Calculated properties

* reaction Ru(dmbd)(CO)3* → Ru(CH3C(CH)C(CH2)CH3)(CO)3* + H* on Ru(0001) precovered with 7.5 NH per nm², 1.59 nm² cell, dmbd: 2,3-dimethylbutadiene: optB88-vdW//rev-vdW-DF2 (remark: the same calculation in rev-vdW-DF2 missed its lab check on clean surfaces' barriers; it binds differently on the clean surface) coverage-induced shift of the transition-state energy from its clean-surface value, both relative to the gas phase 1.52 eV
* Zn-Zr co-doped wurtzite GaN with 4.17% Zn and 4.17% Zr on the cation sites, stress-free, one quasi-random Ga44Zn2Zr2N48 cell: r2SCAN (remark: the same calculation in r2SCAN+rVV10 missed its lab check) electronic dielectric constant in the basal plane 5.53, ion-clamped dielectric constant parallel to c 5.72
* α-cristobalite SiO$_2$(101) surface with a single-silanol density of 4.9 nm⁻², reaction O-WCl4* + SiH4 → O-WHCl3* + SiH3Cl (ligand swap with a co-reactant; following O-H* + WCl5 → O-WCl4* + HCl; the grafted W is bonded to one O and one OH of the surface), 1.63 nm² cell: HSE06-D3(BJ)//r2SCAN+rVV10 with a ωB97M-V cluster correction (remark: not checked against measurements) forward reaction barrier from the adsorbed state 0.86 eV, apparent activation energy (TS relative to the separated reactants) 0.51 eV, E$_b$,rev referenced to the adsorbed products 0.82 eV, overall energy barrier including desorption (largest rise from any state to a later one) 0.86 eV
* gaseous CoCl2(OH), name: dichloro(hydroxo)cobalt: ωB97M-V//ωB97X-D3(BJ) (remark: not checked against measurements; unsure, as CCSD(T) disagrees) first adiabatic ionization energy (cation relaxes to a rearranged structure) 10.35 eV
* the gas-phase dissociative ionization e⁻ + H2NO → HNO + H⁺ + 2 e⁻: B2GP-PLYP-D3(BJ)//ωB97X-D3(BJ) (remark: not checked against measurements) thermodynamic threshold (T = 0 K) 16.31 eV
* HBr adsorbed at a hydroxylated wurtzite ZnO(0001) surface bearing 5.6 OH in bridging sites per nm², coverage 0.92 per nm², reacted: split into Br (on Zn) and H (on O), 1 Br-H bond opened: HSE06-D3//r2SCAN+rVV10 (remark: not checked against measurements; the slab has an unscreened polarization field; other products may be lower) energy of reactive adsorption from the gas phase, negative for exothermic adsorption -2.80 eV
* amorphous HfO2 with 6.7 OH per nm², reaction O-H* + Hf(NEtMe)4 → O-Hf(NEtMe)3* + HNEtMe (Hf(NEtMe)4 = tetrakis(ethylmethylamido)hafnium) at a full inhibitor layer of bis(dimethylamino)dimethylsilane (bound by SiMe2(NMe2)2 + H* → SiC4H12N* + C2H7N; 1.7 per nm²), 1.19 nm² cell, gas at 10 Pa: transition-state theory on r2SCAN+rVV10 (remark: not checked against measurements; a surface atom is drawn up, over an unknown barrier; one patch of a glass that a learned potential made; with estimated vibrations) Arrhenius activation energy for product desorption into the gas phase at 250 °C 0.43 eV, log10 of the pre-exponential factor for product desorption in s⁻¹ at 250 °C 14.9, log10[k$_{des}$(product) (s⁻¹)] at 250 °C 10.8
* atomic F adlayer on Ni/Si-terminated NiSi(111), 1.16 nm² cell: optB88-vdW//rev-vdW-DF2 (remark: not checked against measurements) adlayer formation energy per adsorbate at 0.9/nm², with gas-phase F$_2$ as the reference state -4.52 eV, adlayer formation energy per adsorbate at 2.6/nm², with gas-phase F$_2$ as the reference state -4.52 eV, adlayer formation energy per adsorbate at 5.2/nm², with gas-phase F$_2$ as the reference state -4.32 eV, adlayer formation energy per adsorbate at 7.8/nm², with gas-phase F$_2$ as the reference state -4.14 eV, adlayer formation energy per adsorbate at 10.4/nm², with gas-phase F$_2$ as the reference state -3.97 eV
* gaseous N2O⁻, doublet, anion of: nitrous oxide: ωB97X-D3(BJ) (remark: the ion is at best metastable) ZPE 0.211 eV
* gas-phase dissociation TiCp2Me2 → TiCp2Me + CH3: B2GP-PLYP-D3(BJ)//ωB97X-D3(BJ) (remark: not checked against measurements) dissociation energy at 0 K 1.97 eV
* bare TiSi$_2$ (C54) (001), reaction HfCl4 → HfCl4* (between the inhibitors) at a full inhibitor layer of (dimethylamino)trimethylsilane (bound by SiMe3(NMe2) → SiC3H9* + C2H6N*; 1.3 per nm²), 1.57 nm² cell, gas at 10 Pa: transition-state theory on optB88-vdW//r2SCAN+rVV10 (remark: not checked against measurements; from a constrained structure, not a true saddle; the inhibitors move aside, over an unknown barrier; the slab has a lower form; the top may be a constrained point on the way into the layer; with estimated vibrations) k$_B$ T² d ln k/dT for the reaction from the adsorbed state at 250 °C 0.07 eV, log10(k/s⁻¹) from the adsorbed state at 250 °C 12.8, log10 of the backward rate constant (s⁻¹) at 250 °C -1.2, log10 of the reaction probability per impingement at T = 250 °C -0.1
* otherwise H-covered Ge(001)-2×1, reaction SiHCl3(g) → SiCl3* + H* (dissociative adsorption) at the two atoms of one dimer (bare Ge and bare Ge), 2.56 nm² cell: RPBE//r2SCAN+rVV10 (remark: r2SCAN+rVV10 missed its lab check on barriers) forward reaction barrier from the adsorbed state 0.62 eV, apparent activation energy (TS relative to the separated reactants) 0.88 eV, activation energy of the reverse reaction 1.69 eV, overall kinetic barrier (largest cumulative energy climb between any state and a later one) 0.88 eV
* unsaturated bond on a Ga atom bonded to three N atoms, close to the interface of SiO$_2$ on the polar faces of Al$_{0.25}$Ga$_{0.75}$N, 0.6 Å into the Al0.25Ga0.75N from interface 1, the metal face, (0001), of Al0.25Ga0.75N against SiO2, total charge 0, reaction: Ga• + H2O → Ga-OH + H: r2SCAN+rVV10 (remark: one path at one site in one model; the released atom ends up bonded, not free; may include a change elsewhere in the stack; the reactants have a lower arrangement; not checked against measurements) forward reaction barrier 1.56 eV
* near-interfacial Sn-on-In defect (H added) in Al$_2$O$_3$ (amorphous) on In$_2$O$_3$(001) (bixbyite), 6.6 Å into the bixbyite In2O3 from interface 1: HISS (remark: one site in one model; shallow levels aren't counted) energetically favored defect charge across the full bandgap of bixbyite In$_2$O$_3$ 2 e
* near-interface Si dangling-bond defect in HfO$_2$/Si(001) (three Si neighbors) after substitution of Sb for the undercoordinated atom, 0.7 Å into the Si from interface 2, the lower (001) face of Si against HfO2: HISS (remark: one site in one model; shallow levels aren't counted) equilibrium charge state for any Fermi level position in the Si gap 0.00 e
* amorphous Ga$_2$O$_3$ (a-Ga$_2$O$_3$), O atom (bonded to 3 Ga; 3.49 Å from the defect) at an O vacancy (charge +2; the missing O was bonded to 3 Ga; nearest metals Ga at 2.2 Å, Ga at 2.4 Å, Ga at 2.7 Å, Ga at 3.4 Å and Ga at 3.5 Å): HSE06 on r2SCAN geometries (remark: such values missed their lab check; a learned potential made the glass) nuclear quadrupole coupling constant C_Q of ¹⁷O 5.66 MHz
* dissociation of an isolated FeOF molecule into FeF and O⁻ upon capture of a free electron: PBE0-D3(BJ)//ωB97X-D3(BJ) (remark: not checked against measurements; a ground state's spin is unsure) thermodynamic threshold (T = 0 K) 2.90 eV
* Cu single atom + V_S(top) in free-standing 1T-HfS$_2$ monolayer: HSE06+rVV10 on r2SCAN+rVV10 geometries (remark: not checked against measurements) crossing barrier from the upper face to the lower face, with the landed adatom as initial state 1.78 eV, energy barrier for penetration through the sheet from below, measured from the landing site 0.52 eV
* subsurface O interstitial at the Al-terminated θ-CuAl$_2$(001) surface, the most weakly bound atom of an adsorbed layer of 9.6 O atoms/nm² (7 per cell), with the others left on the surface, most stable site up to 2.15 Å deep: rev-vdW-DF2 (remark: the layer reconstructs the surface, and other reconstructions may be lower; a host atom moved far off its site) lowest of the three vibrational frequencies of O (host atoms fixed) 240 1/cm, wavenumber ν̃ of the second highest of three localised oxygen vibrations in a static lattice 453 1/cm, highest of the three vibrational frequencies of O (host atoms fixed) 588 1/cm
* SiN(CH$_3$)$_2$ adspecies on the Si termination of tetragonal MoSi$_2$(112): rev-vdW-DF2 (remark: some starts fell apart, so it may be short-lived) nearest surface Si distance from adsorbate N 1.91 Å, minimum Si-Si bond length between adsorbate and surface 2.40 Å, nearest surface Mo distance from adsorbate Si 2.73 Å, intra-adsorbate C–N bond length 1.48 Å, intra-adsorbate N–Si bond length 2.05 Å
* clean Mo(110), reaction C2H5S* + H2 → C2H6S + H* at a full inhibitor layer of diethyl sulfide (bound by Et2S → C2H5S* + C2H5*; 2.6 per nm²), 1.54 nm² cell: r2SCAN+rVV10 (remark: this method missed its lab check on layers' densities and losses; the reference surface relaxed to a lower form; the saddle may be that of another motion) transition-state energy relative to the adsorbed state 0.52 eV, apparent barrier (transition state vs. separated reactants) 0.47 eV, largest barrier from a minimum on the path itself 1.72 eV
* Heusler InMgNi$_2$, (001) top surface, current along [110], single crystal with fully diffuse surfaces: r2SCAN + a Boltzmann size-effect model (remark: not checked against measurements; its bulk resistivity comes from a calculation that missed its lab check) 295 K resistivity of a square nanowire, 5 nm × 5 nm cross-section 24.0 uOhm cm, 295 K resistivity of a square nanowire, 10 nm × 10 nm cross-section 15.2 uOhm cm, 295 K resistivity of a square nanowire, 20 nm × 20 nm cross-section 10.8 uOhm cm
* gas-phase reaction Si(CH3)2(N(CH3)2)2 + Si(OH)2(OSiH3)2 → Si(CH3)2(N(CH3)2)(OSi(OH)(OSiH3)2) + HN(CH3)2, second reactant: a molecular model of a geminal silanol; surface modeled: silica: ωB97X-D3(BJ) length of the new silicon–oxygen bond in the first reaction product 1.65 Å, Mayer bond order of the first product's new silicon–oxygen bond 1.07, Hirshfeld atomic charge of the silicon at the reaction centre in the first product 0.47 e, newly formed H–N bond distance in product 2 1.01 Å, H–N Mayer bond order in the second product (new bond) 0.98
* unimolecular decomposition PF$_4$⁻ → F + PF$_3$⁻ in vacuum: ωB97M-V//ωB97X-D3(BJ) (remark: not checked against measurements) 0 K dissociation energy 5.79 eV